When silicon-site boron (B_Si) (next to 4 Si) in Si3 Sn1 (P-3m1, #164) (1 out of 24) is calculated with DFT-PBEsol, the theoretical electronic gap between occupied and empty levels is 0.000 eV.
We ran DFT-PBE on N substituting for O (next to 1 Ge and 2 Hf) in HfGeO4 (Cmmm) (12.5% N) and found that its theoretical electronic gap between occupied and empty levels is 0.000 eV.
We ran DFT-HSE06 on aluminum-site titanium (Ti_Al) (site 3 of 4) in Al4 In1 Sb5 (Cm, #8) (1 out of 12) and found that its theoretical electronic gap between occupied and empty levels is 0.799 eV, its total magnetization of the cell is 1 μ_B and its largest local spin magnetic moment μ_spin is 0.921 μ_B.
We ran HSEsol on a neutral N vacancy (site 2 of 2) in β-Si3N4 (P63/m) (28-atom cell) and found that its theoretical electronic gap between occupied and empty levels is 0.000 eV.